compound	theory	remark	hop frequency per pathway in the second easiest direction at 25 °C [s⁻¹]	hop frequency per pathway in the second easiest direction at 100 °C [s⁻¹]	hop frequency per pathway in the second easiest direction at 250 °C [s⁻¹]	hop frequency per pathway in the second easiest direction at 400 °C [s⁻¹]
a single F adatom on W(211)	transition-state theory on r2SCAN+rVV10 with PBEsol's prefactor	this method missed its lab check on barriers; the program warned about an electronic state; the slab's magnetism may be an artefact	2.4e-14	5.2e-09	0.0063	15